Computed values

Calculations on Co at the Si position in zinc-blende Si0.5Ge0.5 (an ordered alloy, charge 0, spin 1/2, about C3v symmetry, nucleus: Ge with 1 Co at 2.35 Å and 3 Si at 2.40 Å, 2.35 Å from the atom with the most spin) with r2SCAN on HSE06 geometries (remark: may be spin-contaminated) yield a net spin on the atom (in its Voronoi cell) of 0.072 electrons.
With r2SCAN, we obtain for polar orthorhombic (Pca21) HfO2 with Sr on 6.25% of the cation sites and compensating vacancies on 3.12% of the O sites (clamped to the polar phase's (001) plane at 0% biaxial strain, in its own lowest orientation, one quasi-random Hf30Sr2O62 cell) (remark: not checked against measurements) a shortest edge of the pseudocubic cell of 5.036 Å, a middle edge of the pseudocubic cell of 5.110 Å and a longest edge of the pseudocubic cell of 5.274 Å.